compound; symmetry; case; functional; calculated E_gap [eV]
SnSi5C2; Pmm2; -; SCAN; 0.00
BiIn3S6; #11; -; HSE06; 2.33
BaMgAgGa; #160; (11-20) surface, 4.7 Å thin film; HSE03+SOC; 0.00
Au4Sn2Bi3; #12; (0 1 0) surface, 8.4 Å thin film; HSE12s; 0.00
GeSi3; #59; (1 0 0) surface, slab thickness 5.8 Å, H-passivated; HISS; 2.48
CoNi2Au3Sn6; #12; -; HSE06; 0.00
Sc2MnAlC; C2/m; -; r2SCAN; 0.00
CsKTi2O12I2; C2; -; HSE06; 3.69
HgBi2; #164; -; LDA; 0.00
FePt4; I4/m; (100) surface, 9.2 Å film; HSE12s; 0.00
Ir2AuZn3; #123; (1 1 0) surface, 4.4 Å thin film; HISS; 0.00
Pd3Te2; #63; (1 1 0) surface, 11.1 Å thin film; LDA; 0.00
Bi2Si2O7; #12; -; r²SCAN+D3(BJ)-ATM; 2.76
TiW2NbO8; Cmm2; (010) surface, 3.4 Å film; PBEsol+DMFT; 0.00
CdZn4SeTe4; #44; (1 0 0) surface, 4.3 Å thin film; HSE06; 3.12
SrAu3Sn2; #12; (0 0 1) surface, 13.2 Å thin film; HISS; 0.00